First-principles data

r²SCAN on HSE06 geometries run on wurtzite OZn, Va_Zn–Cu_Zn pair, q = -2, S = 1/2, approximate Cs symmetry finished: net spin magnetization summed over all Cu sites = 0.66 electrons, net spin magnetization summed over all O sites = 0.32 electrons, net spin magnetization summed over all Zn sites = 0.02 electrons
PBEsol on HSE06 geometries run on ordered Hf₀.₅Zr₀.₅O₂ in #7, Cu_Hf, polar orthorhombic phase, alternating Hf/Zr (001) layers, charge state -2, S = 1/2, approximately C1 symmetry finished: net spin magnetization summed over all Cu sites = 0.61 electrons, net spin magnetization summed over all Hf sites = 0.01 electrons, net spin magnetization summed over all O sites = 0.38 electrons, net spin magnetization summed over all Zr sites = 0.01 electrons
HSE06 run on diamond cubic Si in #227, Cu_Si, q = -2, S = 1/2, approximate Cs symmetry finished: net spin magnetization summed over all Cu sites = 0.22 electrons, net spin magnetization summed over all Si sites = 0.78 electrons
r²SCAN on HSE06 geometries run on anatase O₂Ti, Cu_Ti, -1 charge state, S = 1, approximate D2d symmetry finished: net spin magnetization summed over all Cu sites = 1.02 electrons, net spin magnetization summed over all O sites = 0.92 electrons, net spin magnetization summed over all Ti sites = 0.06 electrons
PBEsol on HSE06 geometries run on baddeleyite (O₂Zr), Cu_Zr, charge state 0, total spin 1/2, approximate point group C1 finished: net spin magnetization summed over all Cu sites = 0.00 electrons, net spin magnetization summed over all O sites = 1.02 electrons, net spin magnetization summed over all Zr sites = -0.03 electrons
HSE06 run on zinc-blende Si₀.₅Ge₀.₅, Cu_Si, atomically ordered alloy, nearly Cs-symmetric defect with q = 0 and S = 1/2 (remark: not the lowest state that a search found; not HSE06's ground state; probably depends on the cell's size; a mean over unlike nuclei or directions; sensitive to the k-mesh) finished: net spin magnetization summed over all Cu sites = 0.16 electrons, net spin magnetization summed over all Ge sites = 0.55 electrons, net spin magnetization summed over all Si sites = 0.29 electrons
HSE06 run on alpha-quartz SiO2 in P3221, interstitial Cu, charge +2, spin 1/2, about C1 symmetry finished: net spin magnetization summed over all Cu sites = 0.78 electrons, net spin magnetization summed over all O sites = 0.22 electrons, net spin magnetization summed over all Si sites = 0.00 electrons
r²SCAN on HSE06 geometries run on monoclinic HfO2 in P21/c, Cu on Hf's site, charge +1, spin 1, about C1 symmetry (remark: a lower, rearranged state exists; the ground state is unsure) finished: net spin magnetization summed over all Cu sites = 0.04 electrons, net spin magnetization summed over all Hf sites = -0.06 electrons, net spin magnetization summed over all O sites = 2.02 electrons
r²SCAN on HSE06 geometries run on tetragonal O₃SrTi, Cu_Ti, q = -1, S = 1, approximate C1 symmetry (remark: some of the distortion may be the host's own) finished: net spin magnetization summed over all Cu sites = 1.02 electrons, net spin magnetization summed over all O sites = 0.91 electrons, net spin magnetization summed over all Sr sites = -0.02 electrons, net spin magnetization summed over all Ti sites = 0.09 electrons
r²SCAN on HSE06 geometries run on beta-Ga2O3 in C2/m, Cu on Ga's site, charge -1, spin 1/2, on the Ga site with 6 O at a mean 2.00 Å, about C1 symmetry finished: net spin magnetization summed over all Cu sites = 0.73 electrons, net spin magnetization summed over all Ga sites = 0.01 electrons, net spin magnetization summed over all O sites = 0.27 electrons